Ga4IrPt3Sr2 (#21), Sn substitutional on Ga (SnGa) (site 3 of 3), 1 in 12; r2SCAN; lattice constant a 6.120 Å; lattice constant b 6.125 Å; lattice constant c 10.53 Å; mean distance from the doped site to its 5 nearest neighbours 2.645 Å; change in volume per atom 1.577 %
AlN2RuTi4 (#187); HSE06 (remark: doubtful: it includes the strain energy of another functional's geometry); formation energy -1.22 eV/atom
ordered SnGe0.5Si1.5N4 (#9); LDA; formation energy -0.79 eV/atom
BrClITi (#11); LDA (remark: doubtful: the cell's symmetry or starting geometry may have kept it from a lower structure); calculated band gap 0.00 eV
BeCN2 (#119), (100) surface, 11.8 Å film; WC; electron affinity 2.21 eV
LaSF (P-6m2), (11-20) surface, 4.1 Å film; PBEsol; electron affinity 5.04 eV
InY8Zn2 (#12), (110) surface, 4.8 Å film; PBEsol; density of states within about 0.2 eV of the Fermi level 1.460 states/eV per atom
Ni2TaTe3, ultrathin sheet; PBEsol; density of states within about 0.4 eV of the Fermi level 0.540 states/eV per atom
RuCoAl2 (Pmm2), neutral Ru vacancy (next to 8 Al), 24-atom cell; PBEsol; density of states within about 0.4 eV of the Fermi level 0.581 states/eV per atom
Hf2IrO8Ti (#35), (010) surface, 10.1 Å film; r2SCAN; work function 5.63 eV
ordered Mg0.2Cd0.8Se (#8), (010) surface, 4.3 Å film; HSE12s; electron affinity 3.51 eV
Cu4Pd5 (#139), (110) surface, 17.0 Å film; r2SCAN; work function 4.95 eV
CaMgAu2 (R-3m), (11-20) surface, 4.7 Å film; mBEEF; density of states within about 0.2 eV of the Fermi level 0.442 states/eV per atom
Al3CrMg2S8 (#166), neutral Mg vacancy (VMg), 28-atom cell; TPSSh (remark: doubtful: the moment doesn't fit the electron count, so bands are partly filled on this k-mesh); calculated widest gap near the Fermi level 1.423 eV; calculated gap between filled and empty levels 0.000 eV; net spin moment of the cell 7.252 μB; largest spin moment on one atom 2.956 μB
TaZn7 (#225), Hg substitutional on Zn (HgZn) (next to 12 Zn), 1 in 28; PBEsol; density of states within about 0.4 eV of the Fermi level 0.345 states/eV per atom
Ti2Co3Al (Cmmm); PET-OMat-S (machine-learned potential); volume 12.7 Å³/atom
F2HLi (#194), neutral F vacancy (VF), 32-atom cell; WC; net spin moment of the cell 1 μB; largest spin moment on one atom 0.219 μB
Ba2RuFeO6 (Fm-3m), Ir substituting for Fe, 1 in 4; r2SCAN (remark: not the ground state; doubtful: it includes the strain energy of another functional's geometry); substitution energy 2.62 eV
Si3Ge2Sn (Cm), (010) surface, 6.0 Å film, hydrogen-capped; HSE06; calculated band gap 1.96 eV
Al5PdY3 (#157); HSE06; density of states within about 0.4 eV of the Fermi level 0.249 states/eV per atom
PtTa2Se6, neutral Ta vacancy in a sheet, 27-atom cell; r2SCAN; height between the outermost atoms 3.870 Å; mean outward shift of the defect site's first shell of neighbours 0.129 Å; largest shift of a host atom 0.827 Å
Co4NiSi9W (#160), neutral Co vacancy (VCo) (site 1 of 4), 45-atom cell, from the pure elements; HSE06 (remark: doubtful: it includes the strain energy of another functional's geometry); formation energy 2.31 eV
GaHf2N (#160), (11-20) surface, 4.8 Å film; HSE06; calculated band gap 0.00 eV
Ag5In2Sn2 (P-1), (010) surface, 20.3 Å film; r2SCAN; surface energy 0.59 J/m2